First-principles data

At the r²SCAN level, an O atom (bonded to 2 In, 1 Ga and 1 Zn; to 2 In and 1 Zn without the defect; 3.63 Å from the defect) at an O vacancy holding one H (charge -1; as H on metal; the missing O was bonded to 2 In and 1 Ga; nearest metals Ga at 1.8 Å, In at 2.2 Å, In at 2.2 Å, Ga at 3.4 Å and In at 3.5 Å) in amorphous In-Ga-Zn oxide (In:Ga:Zn = 2:3:1) (remark: such values missed their lab check; a learned potential made the glass; it may ionize in a larger cell; metals trap two of the electrons, and in HSE06 such forms are almost never as stable as charge +1; includes a lasting rearrangement of the glass; the sign means little, as η is near 1) shows a C_Q(¹⁷O) of -3.15 MHz and an electric-field-gradient (EFG) asymmetry η of 0.93.
According to LAK ΔSCF on r²SCAN geometries, a Zn atom (neighbours O at 1.92, 1.97 and 1.98 Å; H at 1.68 Å; nearest metal Ga at 3.04 Å; 1.68 Å from the defect) at interstitial H (charge -1; as H on metal; nearest metals Zn at 1.7 Å, In at 2.0 Å, In at 2.6 Å, Zn at 3.0 Å and Ga at 3.1 Å) in amorphous indium gallium zinc oxide with an atomic ratio of In:Ga:Zn = 1:2:1 (remark: not checked against measurements; a learned potential made the glass; usually not the lowest form at this charge; without the cell's charged background, about 0.2 eV higher per unit of positive charge) has a Zn 2p core-level binding energy shift relative to the Zn average in the defect-free film of 0.06 eV.
At the rev-vdW-DF2 level, interstitial H at the coincidence interface of B20 CoSi(001) with two sheets of graphene (one solute atom per 0.77 nm², matched at 4:15 surface cells, rotated by 15°, graphene strained by 0.8% and -3%) (remark: the same calculation in r2SCAN missed its lab check; an idealized interface, with no sites tried inside the graphene; the interface was relaxed in a higher electronic state) shows a change in ideal work of separation per segregant atom, Rice-Wang thermodynamic model, segregant on the CoSi fracture surface (negative if embrittling) of -0.16 eV.
According to r²SCAN molecular dynamics, the recoil ejection of O from the surface of clean m-ZrO₂(1̄11) (outward normal impulse on the oxygen atom, bound to the surface via 3 zirconium neighbors and recessed 0.45 Å from the highest atom, 1.33 nm² simulation cell at 0 K) (remark: not checked against measurements; from the kinematics of one elastic head-on hit from behind, so not a sputtering threshold) has an E_min for He ions to deliver the threshold recoil of 15.9 eV, an E_min for Ne ions to deliver the threshold recoil of 10.3 eV, an E_min for Ar ions to deliver the threshold recoil of 12.5 eV, an E_min for Kr ions to deliver the threshold recoil of 18.9 eV, an E_min for Xe ions to deliver the threshold recoil of 26.3 eV and a critical electron-beam energy for recoil ejection of 69.6 keV.
At the r²SCAN+rVV10 level, La,F-codoped t-Hf₀.₅Zr₀.₅O₂ (P42/nmc) with 3.12% La on the cation sublattice and 1.56% F on the anion sublattice (fully relaxed, single Zr₁₆Hf₁₅LaO₆₃F SQS) (remark: not checked against measurements) shows a K_VRH of 184 GPa and a Hill average of the shear modulus, μH of 61 GPa.
At the r²SCAN level, wurtzite-structure AlN alloyed with B at 8.33% cation-site occupancy, B atoms filling entire columns along c (Al₄₄B₄N₄₈ supercell, zero stress) (remark: the same calculation in r2SCAN+rVV10 missed its lab check) shows an electromechanical coupling coefficient k_t² of 5.9 %.
According to non-spin-polarized r²SCAN+rVV10//rev-vdW-DF2, CCHCH₂CCCH₂CH₂CHO(a) → CCHCH₂CCCH₂CH₂CO(a) + H(a) on the Ir(211) facet (remark: the same calculation in rev-vdW-DF2 missed its lab check; these minima needn't be the lowest) has an activation barrier of the forward step, referenced to the local minimum just before the saddle point of 0.345 eV and an intrinsic reverse barrier from the local minimum adjoining the transition state on the product side of 0.521 eV.
According to r²SCAN+rVV10, the etch step CF4(g) → CF3 (on 1 Si) + F (on 1 Si) (CF4 breaking its C-F bond) on p(2×2) asymmetric-dimer reconstruction of bare Si(100) (1.18 nm^2 surface supercell) has a r(F-C) at the TS, bond broken of 1.87 Å and a lower bound on the imaginary-mode wavenumber of the transition state of 518 1/cm.
According to r²SCAN-D4//PBE0-D3(BJ), the gas-phase reaction Fe(CO)4(PEt3) → Fe(CO)4 + PEt3 (remark: this method missed its lab check; a ground state's spin is unsure) has a bond dissociation enthalpy at 298 K of 235.2 kJ/mol.
According to RPBE//rev-vdW-DF2, the reaction Ir(acac)(CO)2* → Ir(acac)(CO)* + CO* on Si-terminated IrSi(011) (axes b < a < c) (acac: acetylacetonate) (remark: this method puts whole depositions too far uphill) has an energy change of the surface reaction, each species adsorbed on its own of -0.73 eV.
According to ωB97X-D3(BJ), the product complex of the gas-phase ligand exchange WOF4 + Si2H6 → WH(O)F3 + SiH3SiH2F (singlet) has a separation of the silicon and fluorine atoms between which the reaction forms a bond of 1.66 Å and a Mayer bond order of the Si–F bond formed in the reaction of 0.87.
According to r²SCAN, an extra Mo atom in amorphous ZrB2 (relaxed from the largest voids, mean over sites) (remark: a learned potential made the glass) has a q_Bader(Mo) at the energy minimum of 0.30 e, a Mo Bader volume at the local minimum of 15.8 Å3, a local magnetic moment of Mo in the relaxed position of 0.0 Bohr magnetons and a minimum interatomic distance to Mo at its resting site of 2.15 Å.
According to rev-vdW-DF2, Hacac adsorbed on Sc/Si-terminated ScSi(010) (axes c < a < b) (Hacac: acetylacetone (enol)) (remark: this method missed its lab check on binding energies; the program warned about an electronic state) has a free energy of adsorption with harmonic vibrational contributions at 200 °C and 10 Pa of -1.32 eV, a free energy of adsorption with harmonic vibrational contributions at 300 °C and 10 Pa of -1.02 eV and a free energy of adsorption with harmonic vibrational contributions at 400 °C and 10 Pa of -0.73 eV.
According to HSE06 on r²SCAN geometries, a Ga atom (bonded to 4 O; 3.51 Å from the defect) at an O vacancy holding one H (charge +1; as H on metal; the missing O was bonded to 1 In and 3 Zn; nearest metals Zn at 2.0 Å, In at 2.1 Å, Zn at 2.4 Å, Zn at 2.5 Å and Zn at 3.4 Å) in amorphous indium gallium zinc oxide with an atomic ratio of In:Ga:Zn = 3:1:2 (remark: such values missed their lab check; a learned potential made the glass) has a NQCC C_Q for Ga-71 of 14.4 MHz.
At the HSE06 on r²SCAN geometries level, a Zn atom (with a share of the trapped electrons; neighbours O at 2.00, 2.03 and 2.10 Å; nearest metal Zn at 2.52 Å; 2.41 Å from the defect) at interstitial H (charge -1; as a hydroxyl; nearest metals Zn at 2.2 Å, Zn at 2.4 Å, Zn at 2.4 Å, Zn at 2.4 Å and Zn at 2.4 Å) in amorphous In-Zn-O with In:Zn = 1:3 (remark: such values missed their lab check; a learned potential made the glass; it may ionize in a larger cell; metals trap two of the electrons, and in HSE06 such forms are almost never as stable as charge +1) shows a nuclear quadrupole coupling constant C_Q of ⁶⁷Zn of -15.6 MHz and an electric-field-gradient (EFG) asymmetry η of 0.82.
According to r²SCAN+rVV10, the reaction O-H* + SnCl4 → O-SnCl3* + HCl on non-crystalline SiO₂ with 4.1 surface OH groups per square nanometer (simulation cell cross-section 1.45 nm²) (remark: this method missed its lab check on barriers; a lower path may exist; one patch of a glass that a learned potential made; the slab has a lower form) has an ETS − EIS, with the adsorbed state as initial state (IS) of 0.72 eV and a ΔETS (vs. separated reactants) of 0.02 eV.
According to ωB97M-V//r²SCAN+rVV10, the reaction Hf(py)* + 4 Cl* → Hf vacancy + HfCl4(py)(g) (py = pyridine) at a top Hf atom (originally bonded to 4 O and 3 Cl) on chlorinated m-HfO₂(1̄11) with 9.2 Cl/nm² (1.31 nm^2 surface supercell) (remark: not checked against measurements; includes the strain of a crowded layer; may include a rearrangement of the surface) has an energy to desorb the etch product of 2.33 eV.
At the r²SCAN level, an O atom (bonded to 1 In, 1 Ga and 1 Zn; to 2 In, 1 Ga and 1 Zn without the defect; 1.90 Å from the defect) at interstitial H (charge -1; as a hydroxyl; nearest metals Ga at 2.3 Å, In at 2.6 Å, Zn at 3.0 Å, Ga at 3.1 Å and In at 3.1 Å) in reduced-density amorphous InGaZnO₄ (ρ = 4.75 g cm⁻³) (remark: not checked against measurements; a learned potential made the glass; metals trap two of the electrons, and in HSE06 such forms are almost never as stable as charge +1; without the cell's charged background, about 0.2 eV higher per unit of positive charge; with the core hole its sign may differ) shows an O 1s XPS binding energy shift (initial-state approximation) referenced to the mean of all O sites in the defect-free film of -0.15 eV and an O 1s binding energy shift without final-state effects, relative to the same atom in the absence of the defect of -0.59 eV.
At the r²SCAN+rVV10 level, Mo(CO)6 adsorbed on a full inhibitor layer of benzenethiol (bound by PhSH → C6H5* + S* + ½ H2; 2.0 per nm²), less one molecule per cell, on bare Mo(110) slab (simulation cell cross-section 1.54 nm²) (remark: the adsorbed molecule has taken so much charge that it has all but reacted) shows a shortest adsorbate–surface C–Mo distance (C of the adsorbate, Mo of the surface) of 2.09 Å, a height of the precursor's Mo relative to the undisturbed layer's topmost non-H atom of 0.2 Å and a total Bader charge of the adsorbed molecule of -3.28 e.
According to ωB97M-V//ωB97X-D3(BJ), the gas-phase dissociation Sr(C5Me5)2⁻ → Sr(C5Me5)⁻ + C5Me5 (remark: not checked against measurements; more diffuse functions might bind the anion more) has a dissociation energy at 0 K of 2.78 eV.
At the rev-vdW-DF2 on r²SCAN+rVV10 geometries level, the reaction P-O + HCl → P-Cl + H-O of one molecule with one P-O bond in PSG with a 1:8 P:Si atomic ratio (modeled as Si₃₂P₄O₇₄) (for the bond with the lowest-lying transition state identified) (remark: barely checked against measurements; the glass is a bond-switching model; probably about 0.2 eV too low, to judge by coupled cluster on molecules; a higher saddle may lie on the way) shows an Ea (from the molecule's lowest state next to the bond) of 1.38 eV.
According to CCSD(T)//ωB97X-D3(BJ), the gas-phase dissociation Mg(OEt) → Mg + OEt (remark: not checked against measurements; a structure keeps a stray imaginary mode) has a 0 K bond dissociation energy of 2.56 eV.
According to ωB97M-V//ωB97X-D3(BJ), the gas-phase dissociative ionization e⁻ + Ru(acac)(CO)2 → Ru(acac)(CO)⁺ + CO + 2 e⁻ (acac: acetylacetonato) (remark: not checked against measurements; far from the other functionals) has a reaction threshold energy from thermochemistry at 0 K of 9.22 eV.
At the r²SCAN-D4//ωB97X-D3(BJ) level, scission of the bond to H in gaseous CH₂FCH=CH₂ yielding CH₂FCHCH (parent molecule: 3-fluoropropene) (remark: not checked against measurements) shows a 0 K bond dissociation energy of 4.54 eV.
According to RPBE, the fcc Al Σ5 (110)/(71̄0)[001] ATGB (remark: not checked against measurements) has an interfacial work of separation of 1.33 J/m².
At the DD-r²SCAN + one-dimensional multiphonon theory with HSE06 coupling level, a Zr_Al center in 2H-AlN (N↑ − N↓ equivalent to 1 μB at q = 0 and 2 μB at q = -1) (remark: depends on where the coupling is taken; such values missed their lab check badly, and real capture can be far faster) shows a σn (direct multiphonon, 300 K, q = 0) of 9e-18 cm².
According to LDA on r²SCAN+rVV10 geometries, a free-standing (001) slab of monoclinic (P21/c) Hf₀.₅Zr₀.₅O₂ with 8 cation layers (cations ordered in alternating Hf and Zr planes, 2 H₂O per surface, in-plane cell area 27 Å²) (remark: not checked against measurements; sensitive to the arrangement of H) has a magnitude of the vacuum-level step across the film of 0.28 eV.
According to scalar-relativistic CCSD(T), an isolated neutral Li–Li atom pair (lowest state found, referenced to the free atoms) (remark: not checked against measurements) has a V(r = 0.25 Å) of 203.0 eV, a V(r = 0.3 Å) of 147.5 eV, a V(r = 0.35 Å) of 109.5 eV, a V(r = 0.4 Å) of 82.25 eV, a V(r = 0.45 Å) of 62.34 eV and a V(r = 0.5 Å) of 47.64 eV.
At the HSE06 + Boltzmann transport with a constant relaxation time level, cubic Laves phase Ir₂La (DFT-r2SCAN optimised crystal structure) (remark: the same calculation in r2SCAN missed its lab check on Hall coefficients for a constant mean free path) shows a low-field ordinary Hall constant at 295 K (positive if hole-like) of -8.64 ×10⁻¹⁰ m³/C.
According to HSE06 ΔSCF on r²SCAN geometries, a V_B center in h-BN (at the measured lattice, charge -3, atom: N with 3 B at 1.42 to 1.66 Å, 1.9 Å from the defect) (remark: such values missed their lab check) has a N 1s core-level shift relative to the perfect crystal of -4.06 eV.
At the rev-vdW-DF2 level, the reaction RuCl4* + AlCl2* → AlCl3* + RuCl3* on Al-terminated RuAl(100) (remark: the saddle is only one stage's, and another may be higher; DFT didn't follow the whole path) shows a Ru-Cl bond length in the transition state (breaking bond) of 2.46 Å, a d(Cl–Al) at the transition state for the incipient bond of 3.56 Å, a ν‡ (magnitude of the imaginary frequency, fixed slab) of 6 1/cm, a net Bader charge of the adsorbate at the transition state of -2.54 e and an E_ZPE(TS) − E_ZPE(IS) of -0.01 eV.
At the r²SCAN+rVV10 level, the reaction Si-N + HBr → Si-Br + H-N of one molecule with one Si-N bond in hydrogenated amorphous silicon carbonitride (SiCN:H) with 39% H (modelled as Si36N22C28H54) (at one 1.76 Å bond picked as typical, with the attacked Si bonded to 1 H, 1 N and 2 C, and the leaving N to 3 Si at angles of 106° and 117° to the bond, at the transition state) (remark: the glass is a bond-switching model; the highest of 2 saddles) shows a leaving-group distance d(Si–N_lg) at the attacked Si of 1.81 Å, a distance from the molecule-derived Br to the attacked Si site of 3.19 Å, a d(Br_molecule–H_transferred) of 1.52 Å and an interatomic distance between the departing N and the migrating H of 1.69 Å.